Calculated properties

HBr-adsorbed GaAs(110) (surface density 8.9 HBr nm⁻², no preadsorbed species) (1.35 nm² cell) was studied in r2SCAN+rVV10 (remark: a rebuilt layer, which a real surface needn't reach; from a provisional projection), where its initial-state average ICOHP of the back bonds to As left unbroken, for surface Ga that gains 1 added Br neighbors equals -5.12 eV and its final-state average ICOHP of the unbroken back bonds to As of surface Ga atoms having 1 added Br neighbours equals -4.97 eV.